Computed values

When H interstitial in an amorphous In-Ga mixed oxide (In:Ga = 2:1 by moles of metal) is calculated with r²SCAN (remark: a learned potential made the glass; not checked against measurements; some of its traps are shallow in r2SCAN, and may ionise in a larger cell), the standard deviation over sites of the energy as a hydroxyl beside two trapped electrons less that as a hydride (charge -1) is 0.42 eV. We ran DD-PBE0 on interstitial H in amorphous Ga-Zn oxide (Ga:Zn = 1:5) (remark: a learned potential made the glass; not checked against measurements; some of its traps are shallow in r2SCAN, and may ionise in a larger cell) and found that its standard deviation over sites of the energy as a hydroxyl beside two trapped electrons less that as a hydride (charge -1) is 0.26 eV. We ran HSE on H interstitial in an amorphous Ga-Zn mixed oxide (Ga:Zn = 1:1 by moles of metal) (remark: a learned potential made the glass; not checked against measurements; some of its traps are shallow in r2SCAN, and may ionise in a larger cell) and found that its standard deviation over sites of the energy as a hydroxyl beside two trapped electrons less that as a hydride (charge -1) is 0.42 eV. We ran HISS on H interstitial in an amorphous Ga-Zn mixed oxide (Ga:Zn = 1:2 by moles of metal) (remark: a learned potential made the glass; not checked against measurements; some of its traps are shallow in r2SCAN, and may ionise in a larger cell) and found that its standard deviation over sites of the energy as a hydroxyl beside two trapped electrons less that as a hydride (charge -1) is 0.33 eV.